Calculated properties

LiF(100), ligand transfer F* + Al(NMe2)3 → NMe2* + AlF(NMe2)2, which hands NMe2 to a top Li atom (originally bonded to 5 F), 1.18 nm² cell
functional: r²SCAN+rVV10
remark: not checked against measurements; a surface atom is also pulled from its site; the product has a lower form
net reaction energy including product desorption, relative to the separated reactants: 2.77 eV
E_des(product): 2.07 eV

reaction Hacac* → acac* + H* on Al/Cu-terminated θ-CuAl2(101), Hacac: acetylacetone (enol), acac: acetylacetonate
functional: optB88-vdW//rev-vdW-DF2
remark: not checked against measurements
reaction energy with each species adsorbed separately: -0.96 eV

Mo(NH₃)(CO)₅* → Mo(CO)₅* + NH₃* on the Mo/N-terminated β-Mo₂N(001) surface
functional: r²SCAN+rVV10//rev-vdW-DF2
remark: this method puts whole depositions too far uphill; the program warned about an electronic state
reaction energy with each species adsorbed separately: -0.87 eV

surface reaction W(cyclo[CCHCHCHCHCH])_ads → W_ads + cyclo[CCHCHCHCHCH]_ads on W(110)
functional: rev-vdW-DF2
remark: this method puts whole depositions too far uphill; an adsorbate's ring lies on the surface, and has nearly left its metal
reaction energy with each species adsorbed separately: 0.47 eV

the reaction Ni(PF3)* → Ni* + PF3* on Ni-terminated δ-Ni2Si(100) (axes b < a < c) precovered with 15.3 Si per nm², 1.05 nm² cell
functional: rev-vdW-DF2
remark: this method puts whole depositions too far uphill
reaction energy with each species adsorbed separately: 0.79 eV

dissociation of adsorbed SiH₂I₂ into adsorbed SiH₂I and adsorbed I on the Si-terminated (011) surface of IrSi (b < a < c setting) precovered with 8.9 Cl per nm², A = 1.57 nm²
functional: RPBE//rev-vdW-DF2
remark: not checked against measurements; it may split as it lands
reaction energy with each species adsorbed separately: 0.62 eV

acac dissociation from adsorbed Al(acac)(CH₃)₂ to Al(CH₃)₂* + acac* on Al-terminated Ni₂Al₃(101̄1), acac: acetylacetonate
functional: r²SCAN+rVV10//rev-vdW-DF2
remark: this method puts whole depositions too far uphill
reaction energy with each species adsorbed separately: 0.57 eV

Si₃₂P₄O₇₄ supercell representing PSG with Si/P = 8, reaction P-O + H2S → P-SH + H-O of one molecule with one P-O bond, single typical site: bond length 1.58 Å, P under attack with 4 O neighbors, departing O with 2 P neighbors and a bond angle of 132°
functional: rev-vdW-DF2 on r²SCAN+rVV10 geometries
remark: the same calculation in r2SCAN+rVV10 missed its lab check on reaction energies; the glass is a bond-switching model
energy of the product minus that of the free molecule plus the empty glass: 1.26 eV

monolayer MoS2, with one top S in 16 missing, reaction TiCl4 → TiCl3* + Cl* (dissociative adsorption), surface supercell of 1.40 nm²
functional: RPBE//r²SCAN+rVV10
remark: not checked against measurements; its electronic state is in doubt
product energy referenced to the separated reactants: 1.86 eV

Si0.5Ge0.5(100)-(2×1), with one Cl on each dimer atom, etch step (*Si)2(*SiCl)GeCl + H(g) → (*Si)(*SiCl)GeHCl + *Si• (H• breaking the Ge-Si back bond, from the Ge side), at a site with one Ge that starts bonded to Cl at 2.16, Si at 2.40, Si at 2.41 and Si at 2.46 Å, whose 2.41 Å bond breaks, 1.22 nm² cell
functional: rev-vdW-DF2//r²SCAN+rVV10
remark: not checked against measurements; one random arrangement of the alloy
relative energy of the product (separated reactants = 0): -0.91 eV

cleavage of adsorbed SiH₂Cl₂ to adsorbed SiH₂Cl plus adsorbed Cl on Ru/Si-terminated CsCl-type RuSi(110) precovered to 6.2 CO per nm², A = 0.97 nm²
functional: RPBE//rev-vdW-DF2
remark: not checked against measurements; the surface itself rearranges
reaction energy with each species adsorbed separately: 0.03 eV

RuO₂(110) clean surface, reaction AlMe3 → AlMe2* + Me* (dissociative adsorption), surface supercell of 1.18 nm²
functional: RPBE//r²SCAN+rVV10
remark: not checked against measurements; its electronic state is in doubt; r2SCAN+rVV10's magnetism here may be an artefact
product energy referenced to the separated reactants: -1.29 eV
reaction energy at the most stable site found, from separated reactants to product: -2.15 eV

Si(110) with one H on each top Si atom, etch step (*Si)(*SiH)SiBr2 + Br(g) → (*SiH)SiBr3 + *Si• (Br• breaking the Si-Si back bond; once the site has reacted with 1 HBr), cell area 1.25 nm²
functional: RPBE//r²SCAN+rVV10
remark: not checked against measurements; without the halogen atom's spin-orbit coupling
energy of reaction, separated reactants to product: -2.63 eV

reaction Hf(NH2)CpCl3* → Hf(HCl)Cp(NH)Cl2* on Hf/N-terminated HfN(100)
functional: RPBE//rev-vdW-DF2
remark: this method puts whole depositions too far uphill; an adsorbate's ring lies on the surface, and has nearly left its metal
reaction energy with each species adsorbed separately: 2.14 eV

Ta(110) with 3.3×10¹⁴ F/cm² on its terrace, etch step *TaF2 + *F → TaF3(g) (the Ta is an adatom, and takes F from the terrace), cell area 1.23 nm²
functional: rev-vdW-DF2//r²SCAN+rVV10
remark: not checked against measurements
reaction energy with the adsorbed products as the final state: 0.92 eV
energy change to the adsorbed product in its lowest-energy binding mode found: 0.61 eV

ligand-dissociation step Rh(cyclo[CCHCHCHCH])(CO)₂* ⟶ Rh(CO)₂* + cyclo[CCHCHCHCH]* at the Rh(100) surface
functional: optB88-vdW//rev-vdW-DF2
remark: this method puts whole depositions too far uphill; an adsorbate's ring lies on the surface, and has nearly left its metal
reaction energy with each species adsorbed separately: 0.55 eV